Computed values

near-interface In dangling bond back-bonded to two As and two O atoms at Al₂O₃ on In-terminated InAs(001), 1.0 Å into the InAs from interface 1, the upper cation-terminated (001) face of InAs against Al2O3 / DFT-HSE06 (remark: one site in one model; shallow levels aren't counted) / charge state stable throughout the band gap of InAs 1 e